[AK13] lanarkite (Pb2SO5): m_e* = 0.71 m₀
[HSE06 hybrid DFT] tetragonal NbCs2SBr5 in No. 107, neutral vacancy on the Br sublattice (site 1 of 2), 36-atom simulation cell, with respect to the elemental phases (remark: doubtful: it includes the strain energy of another functional's geometry): E_form = 1.24 eV
[DFT (PBEsol)] monoclinic Ga2Si2O7 in No. 12: calculated maximum bandgap in the neighbourhood of the Fermi energy = 3.651 eV, calculated ε(lowest unoccupied) − ε(highest occupied) = 3.651 eV
[r2SCAN meta-GGA] Na2CrO4 in I-42m, (100) surface, 5.5 Å film: valence band maximum below the vacuum level = 6.64 eV
[SOGGA] rhombohedral Al3Ag3Cu in No. 146: average DOS within approximately ±0.4 eV of the Fermi level = 0.291 states/eV per atom, mixing energy relative to Ag4Al3 and Cu4Al3 in the R3 structure = 16.33 meV per atom
[HSE06+D3(BJ)] triclinic Sb2SeTe2 in No. 2, neutral Sb antisite on the Te site (site 1 of 3), 30-atom simulation cell, with respect to the elemental phases (remark: doubtful: it includes the strain energy of another functional's geometry): E_form = 0.97 eV
[DFT (PBEsol)] orthorhombic Pt6MnMg5 in No. 71, neutral Pt antisite on the Mg site (site 3 of 3), 24-atom simulation cell, with respect to the elemental phases: E_form = 1.29 eV
[r²SCAN+rVV10] cubic SnHgSrBa in No. 216, neutral Hg antisite on the Ba site, 32-atom simulation cell, with respect to the elemental phases: E_form = 1.99 eV
[r2SCAN meta-GGA] monoclinic Zn2Hg2S2TeSe in No. 8: cell volume per atom = 25.5 Å³ per atom
[HISS] tetragonal AlInS2 in No. 140, neutral interstitial Al, 32-atom supercell: average DOS within approximately ±0.4 eV of the Fermi level = 0.068 states/eV per atom
[r²SCAN+SOC] Ti3MoGa2 in P4/mmm: average DOS within approximately ±0.4 eV of the Fermi level = 0.633 states/eV per atom
[HSE06 hybrid DFT] NiK2O2, (110)-oriented film, ca. 11 Å thick, outermost nickel exchanged for cobalt: conduction band minimum below the vacuum level = 1.35 eV